Sc₄Ta₂C₃S₃ (No. 15) by DFT (r2SCAN) -> mean atomic volume 14.4 A^3/atom
NbWFe₄ (No. 164) by DFT (r2SCAN) -> main component Vzz of the EFG tensor at Nb -2.81 ×10²¹ V/m², Nb-site field-gradient asymmetry parameter 0.00, magnitude of CQ(Nb) 21.7 MHz, Nb NQR frequency ν_NQR (highest line) 3.62 MHz, main component Vzz of the EFG tensor at W -1.37 ×10²¹ V/m², W-site field-gradient asymmetry parameter 0.00
TlGd(PO4)2 (I-4m2) by DFT (r2SCAN) -> formation energy -2.48 eV per atom
Nd₃Ru₂Ge₂ (No. 57) by DFT (r2SCAN) -> mean Bader atomic volume of neodymium 21.0 Å³, mean Bader atomic volume of ruthenium 22.7 Å³, mean Bader atomic volume of germanium 23.4 Å³
VRh₄Pt (No. 65) by DFT (r2SCAN) -> D(EF) 0.70 per eV per atom
ScZn2Sn2 (Cmcm) by DFT (r2SCAN) -> formation energy -0.28 eV per atom
Mg₃Ga₂Al₂ (No. 71) by DFT (r2SCAN) -> R(450 nm) 79 %, R(550 nm) 80 %, R(633 nm) 80 %, R(650 nm) 80 %
Rb3U2PuS6 (C2/m) by r2SCAN+rVV10 -> magnetization 0.38 T, spin polarisation at the Fermi level 100 %
Tl₂NpO₂Cl₄ (No. 12) by r2SCAN+rVV10 shifted to the HSE06 gap -> static refractive index n(0) 1.99, optical dielectric constant 3.97, refractive index at 589 nm 2.05, static electronic birefringence 0.054, double refraction for 589 nm light 0.090, reciprocal dispersive power 20
CuNiFeF₆ (No. 102) by r2SCAN+U -> magnitude of CQ(Ni) 15.9 MHz, Ni NQR frequency ν_NQR (highest line) 7.94 MHz, main component Vzz of the EFG tensor at Fe 13.9 ×10²¹ V/m², Fe-site field-gradient asymmetry parameter 0.09
Ni5VO4(BO3)2 (Pmc21) by r2SCAN+U -> Ni 3d partial density of states at the Fermi level per eV per Ni atom 0.15, V 3d partial density of states at the Fermi level per eV per V atom 0.61, B 2p partial density of states at the Fermi level per eV per B atom 0.006, O 2p partial density of states at the Fermi level per eV per O atom 0.14
Ba₂Mg₁₂Al₅ (No. 166) by DFT (r2SCAN) -> elastic tensor component C11 77.2 GPa, elastic tensor component C12 20.5 GPa, elastic tensor component C13 18.0 GPa, elastic tensor component C33 90.3 GPa, elastic tensor component C44 31.7 GPa, elastic tensor component C14 -0.9 GPa
In2NpBr6 (P21/c) by r2SCAN+rVV10 -> magnetic moment 0.33 μB/atom
CoCuSb (No. 129) by DFT (r2SCAN) -> average interband ε₂ between 800 and 2500 nm 25
La₄GaSnO (No. 63) by DFT (r2SCAN) -> N(EF) including spin-orbit coupling 0.73 per eV per atom
Na₃PaSe₄ (No. 65) by r2SCAN+rVV10 -> mean atomic volume 25.4 A^3/atom